We ran LAK on r²SCAN geometries on a Zn atom (bonded to 4 O; 2.44 Å from the defect) at interstitial H (charge +1; as a hydroxyl; nearest metals Zn at 2.3 Å, Zn at 2.4 Å, Zn at 2.4 Å, Zn at 2.6 Å and Ga at 3.6 Å) in a-Ga-Zn-O (cation ratio Ga:Zn = 1:1) (remark: such values missed their lab check; a learned potential made the glass) and found that its zinc-67 quadrupolar coupling C_Q is 31.8 MHz. When an O vacancy holding one H (charge +1) in In-Ga-Zn oxide (amorphous, 3:1:2 metal atomic ratio) is calculated with r²SCAN (remark: not checked against measurements; a learned potential made the glass; with the core hole its sign may differ; some sites aren't minima in HSE06; some sites include a lasting rearrangement of the glass), the O 1s initial-state core-level shift, 1σ across 21 sites, per-site mean over O within 4 Å of the defect, relative to the same atoms without the defect is 0.10 eV. We ran LAK on r²SCAN geometries on an In atom (bonded to 6 O; 3.67 Å from the defect) at an O vacancy (charge 0; the missing O was bonded to 1 In, 1 Ga and 1 Zn; nearest metals Ga at 1.4 Å, Zn at 1.6 Å, In at 2.1 Å, Zn at 3.3 Å and Zn at 3.4 Å) in In-Ga-Zn oxide (amorphous, 5:1:3 metal atomic ratio) (remark: such values missed their lab check, which had only other elements; a learned potential made the glass) and found that its indium-115 quadrupolar coupling C_Q is -136 MHz. We ran RPBE//rev-vdW-DF2 on the reaction Ir(EtCp)(chd)* → Ir(cyclo[C(CHCH3)CHCHCHCH])(chd)* + H* on Ir(111) precovered with 3.7 NH per nm² (1.61 nm² cell, chd: 1,3-cyclohexadiene) (remark: the layer has a lower arrangement that the search missed; the search may have missed a lower arrangement of the layer; it binds differently on the clean surface) and found that its difference in gas-referenced transition-state energy between the covered and clean surfaces (covered − clean) is 0.78 eV. When the surface reaction COH_ads → OH_ads + C_ads at the Si/Ti-terminated (0001) surface of Ti₅Si₃ is calculated with harmonic transition-state theory on rev-vdW-DF2 (remark: this method missed its lab check on barriers; the program warned about an electronic state; an adsorbed atom has sunk below the surface), the log10 of the reverse rate constant in s⁻¹ at 300 °C, per site at unit coverages is -31.5. We ran HSE on Ga on As's site next to S on As's site in zinc-blende GaAs (F-43m) (charge 0, spin 1/2, about C1 symmetry, nucleus: Ga with 1 Ga at 2.38 Å, 2 As at 2.47 to 2.49 Å and 1 S at 2.52 Å, 2.38 Å from the atom with the most spin) (remark: sensitive to the k-mesh) and found that its net spin within the atom's Voronoi cell is 0.014 electrons, its local s-channel spin population (PAW-sphere projection) is -0.003 electrons, its integrated p spin density inside the atomic PAW sphere is 0.007 electrons and its d contribution to the site's PAW-sphere spin magnetisation is 0.005 electrons. We ran rev-vdW-DF2 on an ordered monolayer of the sulfonic acid C18H38O3S (R-SO3H → RSO3* + H*, R = octadecyl, H* on a surface anion) on clean AlN(10-10) surface (remark: this kind of calculation missed its lab check) and found that its optimal packing density among 2.59, 3.24 and 4.32 (lowest energy per molecule) is 3.24 molecules/nm². We ran PBEsol on r²SCAN+rVV10 geometries on an isolated slab with 6 metal-atom layers built from bulk ferroelectric Pca21 Hf₀.₅Zr₀.₅O₂ in the (001) orientation (polar axis c, Hf and Zr in alternate planes, with 2 × (O replaced by NH) on each face per 26 Å² cell, faces named by its polarization as cut) (remark: not checked against measurements; the film left that phase as it relaxed, and what it became depends on the search; rough, as the bare film leaves this phase) and found that its ΔE per O → NH substitution vs. the bare slab (NH₃ in, H₂O out, negative if favorable) is 0.945 eV. When an O atom (neighbours Ga at 1.92 Å (which has 4 O), In at 2.10 Å (6 O), In at 2.13 Å (5 O); 2.61 Å from the defect) at interstitial H (charge -1; as H on metal; nearest metals Ga at 1.6 Å, In at 2.9 Å, In at 3.1 Å, Zn at 3.2 Å and In at 3.3 Å) in In-Ga-Zn oxide (amorphous, 10:1:1 metal atomic ratio) is calculated with LAK on r²SCAN geometries (remark: such values missed their lab check; a learned potential made the glass; the structure isn't a minimum in HSE06; usually not the lowest form at this charge), the C_Q(¹⁷O) is 5.15 MHz and the asymmetry parameter of the nuclear quadrupole interaction is 0.09. We ran RPBE//rev-vdW-DF2 on HCOOH(ads) → HCO(ads) + OH(ads) on EtCp-precovered Mo(110) (2.3 (EtCp) per nm²) (simulation cell of 1.75 nm² in the surface plane) and found that its transition-state energy relative to the adsorbed reactant is 1.00 eV and its reverse barrier height, Eb,rev, from products at infinite separation on the surface is 1.77 eV. We ran LAK on r²SCAN geometries on a Zn atom (bonded to 4 O at 1.99 to 2.09 Å) (the higher in coupling of 2 such) in a-In-Zn-O (cation ratio In:Zn = 1:5) (quenched, defect-free, sample ID 6) (remark: such values missed their lab check; a learned potential made the glass; the sign means little, as η is near 1) and found that its zinc-67 quadrupolar coupling C_Q is -16.2 MHz. When H interstitial near the Si(001) interface with HfO₂ (0.8 Å into the amorphous HfO2 from interface 2, the lower (001) face of Si against HfO2, bonded to 1 O at charge +1, bonded to 2 Hf at charge -1) is calculated with HISS (remark: one site in one model; shallow levels aren't counted; its depth differs with its charge), the most stable defect charge state with the Fermi energy at the top of the silicon valence band is 1 e and the thermodynamically stable charge state for EF at the Si CBM is -1 e.